Compound; Space group; Case; Theory; Vacuum work function [eV]
Sc7Te; Cmcm; (001) surface, ending in Sc over Sc and Sc; DFT-r2SCAN; 3.34
Al₃Co₂Fe₃; R3m; (101̄1) slab, outermost layer Al, subsurface Co, Al, Fe and Al; DFT-r2SCAN; 4.29
Y₃Si₅; Fdd2; (031) slab, outermost layer 2 Si, subsurface 3 Y; DFT-r2SCAN; 3.75
Co₇Sc₄Ge₆; Im3̄m; (100) slab, outermost layer Ge, subsurface Co₅Ge₄; DFT-r2SCAN; 4.84